Task: estimate the TASK result for an As vacancy near the interface of Al2O3 on cation-terminated In0.5Ga0.5As(001) (2.0 Å into the In0.5Ga0.5As from interface 1, the upper cation-terminated (001) face of In0.5Ga0.5As against Al2O3, at a site bonded to 2 Ga + 2 In) (remark: one site in one model; a metastable level in HSE06; includes a wider rearrangement of the stack; the same calculation in HSE06 missed its lab check).
Answer: E(+1/0) − EV, with EV of In0.5Ga0.5As 0.54 eV and E(0/-1) − EV, with EV of In0.5Ga0.5As 0.53 eV